When V3(BO3)2 (space group Pnnm) is calculated with r2SCAN, the energy of formation is -2.40 eV/atom.
We ran DD-RSH-CAM with spin-orbit coupling on LiZnP (space group No. 216) and found that its theoretical band gap is 1.95 eV. In experiments on it, the band gap is 2.04 eV (direct).
When TlF (space group P4/nmm) is calculated with PBE, the energy of formation is -1.73 eV/atom. When TlF (orthorhombic, Pbcm) is measured, the formation enthalpy is -327 kJ/mol (298 K).
When Cu<sub>2</sub>MgMn<sub>3</sub>O<sub>8</sub> (space group No. 166) is calculated with PBE, the largest atomic moment is 2.46 μB, the magnetisation is 0.00 T and the lead of parallel spins over the best other order is -1.4 meV per magnetic atom. In the lab, CuMg0.5Mn1.5O4 (alloy, spinel, Fd-3m) shows a saturation moment per atom of 0.546 μB (4.2 K, treated at 700 C in N2, cooled very slowly).
We ran r2SCAN on NaLaMg<sub>7</sub>As<sub>6</sub> (space group No. 149) and found that its density is 3.74 g/cm³, its energy above competing phases is 6 meV/atom and its cohesive energy is 3.21 eV/atom.
We ran r2SCAN on CsBaF<sub>3</sub> (space group No. 148) and found that its density is 4.14 g/cm³ and its cohesive energy is 4.65 eV/atom.
When hafnon (HfSiO<sub>4</sub>) is calculated with HSE06, the theoretical least direct gap is 7.63 eV.
We ran r²SCAN+rVV10 on Tl6MgI10 (space group P-31c) and found that its net moment is 0.00 μB/atom.
When Ru2CrSi (space group Fm-3m) is calculated with LDA, the net moment is 0.00 μB/atom.
We ran r2SCAN on δ′-Ti<sub>2</sub>N (space group No. 141) and found that its shear strain at the peak stress is 30 % and its ideal shear strength of the (001) planes along a is 29.7 GPa.
We ran r²SCAN+rVV10 on BaGa<sub>2</sub>Ge<sub>2</sub>O<sub>8</sub> (space group No. 14) and found that its shear modulus is 23 GPa and its Young's modulus is 59 GPa.
When TlPdF3 (space group Fd-3m) is calculated with r2SCAN, the density is 6.92 g/cm³, the energy above competing phases is 97 meV/atom and the cohesive energy is 3.35 eV/atom. When TlPdF3 (perovskite, Pm-3m) is measured, the density is 7.67 g/cm³ (X-ray).
When Li<sub>2</sub>InAlS<sub>4</sub> (space group No. 82) (start: r²SCAN) is calculated with GW (G₀W₀@r²SCAN), the theoretical band gap is 4.82 eV.
We ran r2SCAN on Ta<sub>3</sub>Co<sub>8</sub>Be<sub>3</sub> (space group No. 225) (spin polarization neglected) and found that its density is 11.11 g/cm³, its cohesive energy is 5.33 eV/atom and its states at Fermi level is 0.95 per eV per atom.
We ran r2SCAN on CuF<sub>3</sub> (space group No. 204) and found that its net moment is 0.00 μB/atom.
We ran r²SCAN+rVV10 on NaNiMnO<sub>4</sub> (space group No. 11) and found that its energy of formation is -1.77 eV/atom.